We ran r2SCAN meta-GGA on Ru$_{2}$LaC$_{2}$ (space group Fddd) and found that its La 5d projected DOS at the Fermi level (states/eV per La atom) is 0.73, its La 4f projected DOS at the Fermi level (states/eV per La atom) is 0.10, its Ru 4d projected DOS at the Fermi level (states/eV per Ru atom) is 0.58 and its C 2p projected DOS at the Fermi level (states/eV per C atom) is 0.19. We ran r2SCAN meta-GGA on RuCoSe$_{4}$ (space group P2$_{1}$/c) and found that its Co 3d projected DOS at the Fermi level (states/eV per Co atom) is 0.49, its Ru 4d projected DOS at the Fermi level (states/eV per Ru atom) is 0.29 and its Se 4p projected DOS at the Fermi level (states/eV per Se atom) is 0.16. We ran r2SCAN meta-GGA on AuCo$_{4}$Zr (space group F$\bar{4}$3m) and found that its Zr 4d projected DOS at the Fermi level (states/eV per Zr atom) is 0.69, its Co 3d projected DOS at the Fermi level (states/eV per Co atom) is 1.13 and its Au 5d projected DOS at the Fermi level (states/eV per Au atom) is 0.12. When Al$_{4}$RuCaSi$_{2}$ (space group P4/mmm) is calculated with r2SCAN meta-GGA, the Ca 3d projected DOS at the Fermi level (states/eV per Ca atom) is 0.17, the Ru 4d projected DOS at the Fermi level (states/eV per Ru atom) is 0.40, the Al 3p projected DOS at the Fermi level (states/eV per Al atom) is 0.19 and the Si 3p projected DOS at the Fermi level (states/eV per Si atom) is 0.18.